DFT results

compound & symmetry & system & functional & result \\
\hline
Ta2Si4C5 & R-3m & at 1.5 GPa & rVV10 & volume strain ε_V -0.890 % \\
Pt3CoGeSi3 & Pm & at 16 GPa & PBEsol & lattice parameter a 5.300 Å; b lattice parameter 3.461 Å; length of lattice vector c 5.823 Å; crystal density 12.45 g/cm3; average distance from each atom to its closest neighbor 2.325 Å; avg. NN distance at the Co site (10 neighbors) 2.509 Å \\